Q: What does r²SCAN give for Pb on Al's site in InAl7N8 (space group Cm) (an ordered alloy, on the 2a site with 4 N neighbours at a mean 1.91 Å)?
A: The minimum Pb–N interatomic distance in charge state +1 is 2.11 Å, the Pb displacement from the ideal lattice site, charge state +1 is 0.01 Å, the minimum Pb–N interatomic distance in charge state -1 is 2.27 Å and the Pb displacement from the ideal lattice site, charge state -1 is 0.13 Å.